compound & symmetry & case & theory & remark & result \\
\hline
tetragonal AlGa$_{4}$CuTe$_{8}$ & No. 111 & +3% axial strain in the [001] direction & HSE & - & calculated E$_{g}$ (direct) 1.052 eV; median optical transition energy 4.785 eV \\
ordered Sc2In0.5Al0.25Ga0.25 & Imm2, No. 44 & +4.5% (100) biaxial strain & LDA & - & mean density of states in a window of roughly ±0.4 eV centred on E$_{F}$ 1.193 states/eV per atom \\
HfTi2PdNi3P4 & Pm & - & LAK & doubtful: it includes the strain energy of another functional's geometry & E$_{form}$ -0.90 eV atom⁻¹ \\
orthorhombic MoReNb$_{4}$ & No. 65 & at 4.5 GPa & GGA-PBEsol & - & mean density of states in a window of roughly ±0.2 eV centred on E$_{F}$ 0.547 states/eV per atom \\
orthorhombic Bi$_{3}$InCu$_{2}$ & No. 38 & - & SOGGA & - & mean density of states in a window of roughly ±0.2 eV centred on E$_{F}$ 0.404 states/eV per atom \\
tetragonal InSc$_{2}$YAs & No. 123 & - & r²SCAN & - & volume per atom 26.9 Å³/atom \\
tetragonal Ru$_{2}$YGeSi & No. 107 & - & r²SCAN & - & volume per atom 17.1 Å³/atom \\
RbLuTe2 & P63/mmc & - & HSE & - & E$_{form}$ -1.54 eV atom⁻¹ \\
trigonal PtSn$_{2}$HfS$_{8}$ & No. 156 & biaxial ε$_{∥}$ = +2.4%, (0001) plane & GW (G0W0 from HSE06) & - & absorption edge at α = 10 μm⁻¹ 2.618 eV; R(589 nm) 28.37 %; index of refraction at 589 nm 3.280; optical constant k at λ = 589 nm 0.005; index of refraction at 193 nm 2.797; optical constant k at λ = 193 nm 1.837 \\
tetragonal ordered InP$_{0.4}$As$_{0.6}$ & No. 119 & biaxial ε$_{∥}$ = -0.8%, (110) plane & GFN1-xTB (tight binding) & - & volume per atom 27.3 Å³/atom \\
rhombohedral Al$_{4}$Au$_{2}$Pd & No. 166 & - & SCAN & - & mean density of states in a window of roughly ±0.2 eV centred on E$_{F}$ 0.324 states/eV per atom \\
Pt2Ni9Ge & I4/mmm & I4/mmm order with 67% unlike pairs & r²SCAN & - & volume per atom 11.7 Å³/atom \\
hexagonal Ti$_{5}$Ge$_{3}$Se & No. 193 & - & r²SCAN & - & mean density of states in a window of roughly ±0.4 eV centred on E$_{F}$ 0.545 states/eV per atom \\
monoclinic NaHTe & No. 11 & - & GGA-PBEsol & - & θ$_{D}$ from the mean sound velocity 134.1 K \\
orthorhombic NiIr$_{5}$ & No. 65 & - & HSE & doubtful: it includes the strain energy of another functional's geometry & E$_{form}$ 0.10 eV atom⁻¹ \\
trigonal ordered MoSe$_{1.5}$Te$_{0.5}$ & No. 156 & - & rev-vdW-DF2 & - & directionally averaged hole effective mass (harmonic mean) 1.271 m₀ \\
orthorhombic CdZn$_{2}$S$_{3}$ & No. 36 & - & r²SCAN & - & calculated E$_{g}$ (direct) 2.276 eV \\
trigonal IrRu & No. 164 & biaxial ε$_{∥}$ = -1%, (0001) plane & SCAN & - & calculated E$_{g}$ 0.00 eV \\
orthorhombic In$_{2}$AuNi$_{2}$Pd & No. 65 & - & HSE & - & calculated E$_{g}$ 0.00 eV \\
USn3 & Pm-3m & - & r²SCAN & not the ground state & mean density of states in a window of roughly ±0.2 eV centred on E$_{F}$ 0.888 states/eV per atom; average Fermi velocity 4.480 10⁵ m/s \\
orthorhombic Si$_{3}$CGe$_{2}$ & No. 44 & at 6 GPa & MS2 & - & mean density of states in a window of roughly ±0.2 eV centred on E$_{F}$ 0.063 states/eV per atom \\
monoclinic Sr$_{2}$SiH$_{8}$ & No. 12 & - & RPA@r2SCAN & - & E$_{form}$ -0.27 eV atom⁻¹ \\
MnCo4Fe4 & I4/mmm & - & MACE-MPA-0 (machine-learned potential) & - & G$_{H}$ 51.59 GPa; modulus of elasticity (Hill average) 136.1 GPa; elastic stiffness c11 256.8 GPa; elastic stiffness c12 18.48 GPa; elastic stiffness c13 95.66 GPa; elastic stiffness c33 198.3 GPa \\
Mn5CoSi6 & Immm & - & HSE & not the ground state; doubtful & E$_{form}$ 0.11 eV atom⁻¹ \\
CF4 & C2/c & at 8 GPa & vdW-DF-C09 & without LO-TO splitting & highest-frequency Γ mode without LO–TO splitting 1284 cm-1 \\
hexagonal ordered HfTe$_{0.5}$Se$_{0.5}$ & No. 187 & - & SevenNet-l3i5 (machine-learned potential) & - & elastic stiffness c44 79.14 GPa; Poisson's ratio from the Hill-averaged bulk and shear moduli 0.280; speed of sound (longitudinal, polycrystalline) 4.220 km s⁻¹; polycrystalline transverse sound velocity 2.331 km s⁻¹; θ$_{D}$ from the mean sound velocity 279.0 K \\
Sr2Ir & I4/mcm & - & GGA-PBEsol & without LO-TO splitting & highest-frequency Γ mode without LO–TO splitting 142 cm-1 \\
ZrTi6C2N5 & Cm & -3% uniaxial strain along [010], other dimensions held & LDA & - & mean density of states in a window of roughly ±0.4 eV centred on E$_{F}$ 0.329 states/eV per atom \\
orthorhombic SnCs$_{2}$BrCl$_{3}$I$_{2}$ & No. 42 & - & PET-OMat-S (machine-learned potential) & - & volume per atom 40.5 Å³/atom \\
monoclinic NbTaO$_{5}$ & No. 8 & +3% shear, axes [001] and [010] & GGA-PBEsol & - & elastic strain energy 0.984 meV/atom; σ$_{shear}$ 0.589 GPa \\
triclinic AlTeF & No. 2 & - & HSE06+D3(BJ) & - & calculated E$_{g}$ (direct) 3.033 eV \\
tetragonal AuRu$_{3}$Hf$_{8}$ & No. 123 & - & BLYP & - & mean density of states in a window of roughly ±0.4 eV centred on E$_{F}$ 0.815 states/eV per atom \\